Simulation summary

[r²SCAN] monoclinic Mo2Pt (P2_1/m), no spin: density = 13.92 g/cm³, cohesive energy = 5.82 eV/atom, states at Fermi level = 0.595 per eV per atom